Calculated properties

Crystal  Space group  Case  Method  Remark  ΔE_sub [eV]
Al3Pd4Ge  R3  Si dopant on a Ge site (Si_Ge), 1-in-4 replacement  PBE  -  -0.32
Au3AsS3  R3c  Pb dopant on an As site (Pb_As), 1-in-4 replacement  PBE  doubtful: it includes the strain energy of another functional's geometry  -0.06
α-Ti3C2Si  -  O dopant on a C site (O_C), 1-in-16 replacement  MACE-MPA-0 (machine-learned potential)  -  -3.46
MgPd5P  P4/mmm  Cd substituting for Mg, 1 in 4  LDA  doubtful: it includes the strain energy of another functional's geometry  1.05
Sn2GeSiO8  C2/m  Sb dopant on a Sn site (Sb_Sn), 1-in-6 replacement  LDA  doubtful  1.91
D019 MgCd3  P63/mmc  Pb substituting for Cd, 1 in 18  AM05  doubtful: it includes the strain energy of another functional's geometry  0.49
beta-cobalt monoaluminide  -  Mo dopant on an Al site (Mo_Al), 1-in-16 replacement  PBEsol  -  2.03
Sc  Fm-3m  Ta substituting for Sc, 1 in 27  vdW-DF  doubtful: it includes the strain energy of another functional's geometry  0.38
MoSSe  P-6m2  As dopant on a Se site (As_Se), 1-in-8 replacement  PET-OMat-S+D3(BJ) (machine-learned potential)  -  1.14
marcasite-type ruthenium ditelluride  -  Bi dopant on a Ru site (Bi_Ru), 1-in-8 replacement  PET-OMat-S (machine-learned potential)  -  2.53
SnGaPt6  P4/mmm  As dopant on a Sn site (As_Sn), 1-in-4 replacement  optB88-vdW  doubtful: it includes the strain energy of another functional's geometry  1.27
tetragonal diplatinum silicide  -  In dopant on a Si site (In_Si), 1-in-8 replacement  MACE-MPA-0 (machine-learned potential)  doubtful  1.80
Al3As2Sb  I-4m2  Ge dopant on a Sb site (Ge_Sb), 1-in-5 replacement  PET-OMat-S (machine-learned potential)  -  0.60
Al2InN3  Cm  C dopant on a N site (C_N) (site 2 of 6), 1-in-18 replacement  r²SCAN  -  4.24
A15 triniobium aluminide  -  W dopant on a Nb site (W_Nb), 1-in-24 replacement  PBEsol  -  0.24
MoNbCN  R3m  W dopant on a Mo site (W_Mo), 1-in-7 replacement  PET-OMat-S (machine-learned potential)  -  0.32